Compound; Symmetry; Functional; Maximum phonon frequency ω_max at Γ (HSE06, no NAC) [cm^-1]; HSE06 differential Raman cross section per unit volume of the most intense peak above 50 cm⁻¹ [10⁻⁹ per cm and steradian]; Total Raman scattering efficiency above 50 cm⁻¹ (HSE06, LO modes excluded) [10⁻⁹ per cm and steradian]; Area of the dominant Raman line normalised to that of the whole spectrum, from the HSE06 hybrid functional [%]
AlGdO3 perovskite; Pnma; HSE06; 747; 33.6; 151.2; 22